DFT results

Q: What does HISS give for Ga on Hf's site near the interface of amorphous HfO2 on amorphous InGaZn4O7 (6.1 Å into the amorphous HfO2 from interface 1, at a site bonded to 7 O) (remark: one site in one model; a metastable level in HSE06; the same calculation in HSE06 missed its lab check)?
A: The ε(0/-1) − E_VBM, a-InGaZn4O7 is 1.81 eV.